compound & space group & case & method & remark & result \\
\hline
magnesium oxide (MgO) & - & interstitial carbon (C_i), q = +4, no scattering by free electrons or holes & PBEsol (partly with r²SCAN force constants) + T-matrix and Boltzmann transport & the same calculation in r2SCAN missed its lab check on dopants that give free carriers; the defect's scattering is probably a little low & lattice thermal conductivity at 300 K (1e17 defects/cm³) 54.2 W/(m K); lattice thermal conductivity at 300 K (1e18 defects/cm³) 53.7 W/(m K); lattice thermal conductivity at 300 K (1e19 defects/cm³) 49.8 W/(m K); lattice thermal conductivity at 300 K (1e20 defects/cm³) 32.2 W/(m K); lattice thermal conductivity at 300 K (1e21 defects/cm³) 13.0 W/(m K) \\
V_O + F near the interface of a-Al2O3 on bixbyite In2O3(001) & - & within non-crystalline Al2O3, 0.0 Å from interface no. 2 & HISS & one site in one model; includes a wider rearrangement of the stack; a lower structure may be missing; not checked against measurements & passivation reaction energy (negative if exothermic) exchanging atoms with F2 molecules (Fermi level at mid-gap of bixbyite In2O3) -3.82 eV; passivation reaction energy (negative if exothermic) from HF, releasing 1/2 H2 (Fermi level at mid-gap of bixbyite In2O3) -0.78 eV \\
sphalerite (zinc sulphide) & - & hafnium replacing zinc (Hf_Zn) & r²SCAN with HSE06 band edges & - & highest stable charge 2 e; lowest stable charge 0.00 e \\
bilayer of GaSe-type Ga2SSe (Se-Ga-Ga-S from the bottom) on PtSe2 sliding from AbC AbbA to AbC BccB stacking & - & stacking written from the bottom layer up, anion sites capitalized, lattice mismatch fully accommodated by strain & LDA & not checked against measurements & peak interlayer shear stress (out of AbC AbbA stacking) 432 MPa \\
non-crystalline InGaZnO4 & - & reaction Ga-O + NH3 → Ga-NH2 + H-O of one molecule with one Ga-O bond, at a 1.84 Å scissile bond chosen as representative, where the attacked gallium has 4 O ligands and the leaving oxygen binds 2 Ga and 1 Zn at 111° and 113° to the bond & rev-vdW-DF2 on r²SCAN+rVV10 geometries & not checked against measurements; a learned potential made the glass; other bonds change too; the search is unsure in glasses with a metal & energy of the molecule beside the bond before it reacts (relative to the free gas and the empty glass) 1.31 eV \\
(100)-oriented LiF surface & - & reaction Li(OiPr)* → Li vacancy + Li(OiPr)(g) at a top Li atom (originally bonded to 5 F), in-plane supercell area: 1.18 nm2 & RPBE//r²SCAN+rVV10 & not checked against measurements & desorption energy of the etch product 2.47 eV \\
clean Ru(0001) & - & Al atom (bonded to 3 Ru of the surface) of the adsorbed product of the step AlMe2* → AlMe* + Me* (earlier: AlMe3 monomer dissociates at its bond to Me), adsorption density 0.99 nm⁻² & RPBE ΔSCF on r²SCAN+rVV10 geometries & its lab check passed, but had no case like this; one Me had left the Al atom beforehand, which the equation doesn't show; its calibration, in a metal, may not carry over; the product may have lower forms & core-level Al 2p3/2 binding energy (from the Fermi level, calibrated to one measured line) 72.03 eV \\
bare W(110) & - & surface W atom (bonded to 10 W, and to Cl of the adsorbate; level with the adsorbate-free surface's top heavy atom; one of 2 alike) beside reacted SiCl2 (split into ClSi (on W) and Cl (on W)), coverage 0.88 per nm² & PBEsol ΔSCF on r²SCAN+rVV10 geometries & its lab check passed, but had no case like this; other products may be lower & core-level W 4f7/2 binding energy (from the Fermi level, calibrated to one measured line) 31.24 eV; core-level W 4f7/2 binding-energy shift (relative to the substrate's own line) -0.16 eV \\
trigonal yttrium oxyfluoride & - & selenium replacing oxygen (Se_O) & DD-RSH-CAM & - & distance from the Se atom to its nearest neighbour, O (charge +6) 1.67 Å; displacement of the Se atom from the lattice site (charge +6) 2.22 Å; distance from the Se atom to its nearest neighbour, O (charge +2) 1.80 Å; displacement of the Se atom from the lattice site (charge +2) 0.43 Å; distance from the Se atom to its nearest neighbour, Y (charge 0) 2.57 Å; displacement of the Se atom from the lattice site (charge 0) 0.45 Å \\
NiSi2 & Fm-3m & C migration by the interstitial mechanism & RPBE + harmonic transition-state theory on rescaled r²SCAN geometries and vibrations & not checked against measurements; most of the impurity would be trapped at vacancies, so a measured diffusivity would be lower & log10 of the diffusivity in m²/s (100 °C) -12.4; log10 of the diffusivity in m²/s (400 °C) -9.9; log10 of the diffusivity in m²/s (800 °C) -8.7; activation energy of diffusion (Arrhenius slope at 400 °C) 0.42 eV; log10 of the diffusion prefactor D0 in m²/s (400 °C) -6.7 \\
amorphous In-Ga-Zn oxide (In:Ga:Zn = 2:3:1) & - & In atom (bonded to 6 O at 2.09 to 2.48 Å), defect-free, quenched sample 7 & r²SCAN with semicore states & such values missed their lab check, which had only other elements; a learned potential made the glass & quadrupole coupling C_Q of ¹¹⁵In 139 MHz \\
Ge(111):H with one H on every top-layer Ge atom, after uptake of 1.6 HCl per nm² & - & in-plane supercell area: 1.25 nm2 & r²SCAN+rVV10 & a rebuilt layer, which a real surface needn't reach; from a provisional projection & mean ICOHP of the intact back bonds to Ge before the modification (surface Ge bonded to 1 Cl of the added atoms) -5.29 eV; mean ICOHP of the intact back bonds to Ge after the modification (surface Ge bonded to 1 Cl of the added atoms) -5.15 eV \\
In-Ga-Zn oxide (amorphous, 1:1:2 metal atomic ratio) & - & O atom (bonded to 3 Zn; 3.35 Å from the defect) at interstitial H (charge -1; as H on metal; nearest metals Zn at 1.7 Å, Zn at 1.8 Å, Zn at 2.8 Å, Zn at 3.0 Å and In at 3.0 Å) & HSE06 on r²SCAN geometries & such values missed their lab check; a learned potential made the glass; usually not the lowest form at this charge & quadrupole coupling C_Q of ¹⁷O 4.25 MHz \\
loss of one Cl atom from adsorbed MoCl4 to the Mo(110) surface, leaving MoCl3* and Cl*, at an aluminum precoverage of 14.3 atoms per nm² & - & periodic surface cell of 1.12 square nanometres & harmonic transition-state theory on rev-vdW-DF2 & this method missed its lab check on clean surfaces' barriers; it may split as it lands; may be too fast, as any rise to the separated fragments isn't counted; further bonds break past the saddle & log10 of the forward rate constant in s⁻¹ (200 °C) 8.5; log10 of the forward rate constant in s⁻¹ (300 °C) 9.3; log10 of the forward rate constant in s⁻¹ (400 °C) 9.8 \\
α-quartz germania & No. 152 & aluminum replacing germanium complexed with silicon replacing germanium (Al_Ge–Si_Ge), charge -1, C1 symmetry, local vibrational mode: the 10th highest of 11, in a phonon gap & r2SCAN & its lab check passed, but had no case like this & harmonic wavenumber 374 cm-1; harmonic wavenumber (³⁰Si in place of ²⁸Si at the defect's Si) 373 cm-1 \\
clean Cu(111) & - & C atom (bonded to 2 F, and to 2 Cu of the surface) of intact adsorbed CF2, adsorption density 1.14 nm⁻² & RPBE ΔSCF on r²SCAN+rVV10 geometries & not checked against measurements & core-level C 1s binding-energy shift (relative to C bonded to 2 F in gaseous CF2, after adding the adsorbate-free surface's work function) -6.91 eV \\